Computed values

## In-Zn-O in the amorphous phase (In:Zn at. ratio 1:5), Zn atom (bonded to 4 O; 3.78 Å from the defect) at an O vacancy (charge +2; the missing O was bonded to 4 Zn; nearest metals Zn at 1.9 Å, Zn at 1.9 Å, Zn at 2.1 Å, Zn at 2.3 Å and Zn at 3.4 Å)
HSE06 on r²SCAN geometries results
remark: such values missed their lab check; a learned potential made the glass; includes a lasting rearrangement of the glass
C_Q(⁶⁷Zn): 20.4 MHz

## IGZO in P2/m, No. 10, complex of Ga on the Zn site and an In vacancy defect, cation-ordered model, 6-fold O-coordinated In site, mean neighbour distance 2.19 Å, spin moment 1 μB at charge -1 and 0 μB at charge -2
DD-r²SCAN + one-dimensional multiphonon theory with HSE06 coupling results
remark: such values missed their lab check badly, and real capture can be far faster
electron capture cross-section σn at room temperature via direct multiphonon emission, defect charge q = -1 before capture: 9e-19 cm²

## beta-silicon nitride, complex of substitutional Ge on the Si site and substitutional Ge on the Si site, charge -1, spin 1/2, about C1 symmetry, nucleus: Ge with 4 N at 1.87 to 1.93 Å, part of the defect and with the most spin
DFT-HSE06 results
remark: this charge is never the stable one; the isotropic part lacks core polarization
isotropic component of the germanium-73 hyperfine tensor: -573 MHz
anisotropic ⁷³Ge hyperfine coupling constant b (A∥ = a + 2b): -11.2 MHz

## Ga-Zn-O in the amorphous phase (Ga:Zn at. ratio 1:2), H atom (neighbours Zn at 1.64 Å (which has 2 O), Zn at 1.82 Å (3 O); nearest O at 2.62 and 2.69 Å) at an O vacancy holding one H (charge 0; as H on metal; the missing O was bonded to 4 Zn; nearest metals Zn at 1.5 Å, Zn at 1.6 Å, Zn at 1.8 Å, Zn at 2.4 Å and Zn at 3.5 Å)
LAK on r²SCAN geometries results
remark: not checked against measurements; a learned potential made the glass; this form is never the stable one in HSE06
isotropic hyperfine coupling a_iso(¹H): 265 MHz
A_min(¹H) (hyperfine principal value of smallest magnitude): 263 MHz
middle eigenvalue of the ¹H hyperfine matrix (ordered by magnitude): 265 MHz
principal value of A(¹H) with the largest magnitude: 268 MHz

## hafnia in Pca21, No. 29, substitutional W on the Hf site, total magnetization (μB): 1 for q = -5, 0 for q = -6
DD-r²SCAN results
remark: one charge is never the lowest (negative U); the same atoms are lower as another defect; an unsure charge correction; such values missed their lab check
emission FWHM at 0 K for hole capture in charge state -6: 0.42 eV

## gaseous Y(NH2)(NEtMe)2, name: amidobis(ethylmethylamido)yttrium
binary-encounter-Bethe (BEB) theory on Hartree-Fock orbitals with an ωB97M-V threshold results
remark: not checked against measurements
maximum total ionisation cross section by electron impact: 28.1 Å²
E(σ_max) for electron-impact ionization: 75 eV

## In-Ga-O in the amorphous phase (In:Ga at. ratio 1:2), 12 non-hydroxyl O atoms (those within 4 Å of the defect) at interstitial H (charge -1; as a hydroxyl; nearest metals Ga at 2.3 Å, In at 2.5 Å, In at 2.5 Å, In at 2.8 Å and Ga at 3.1 Å)
DFT-r2SCAN results
remark: not checked against measurements; a learned potential made the glass; metals trap two of the electrons, and in HSE06 such forms are almost never as stable as charge +1; includes a lasting rearrangement of the glass; without the cell's charged background, about 0.2 eV higher per unit of positive charge
average defect-induced change in the initial-state O 1s binding energy of the same atoms: -0.01 eV

## WO2(C2H5)Cl* + H* -> WO2Cl* + C2H6* on W (110)
optB88-vdW//rev-vdW-DF2 results
remark: this method puts whole depositions too far uphill
surface reaction energy ΔE, each adsorbate in its own cell: 0.25 eV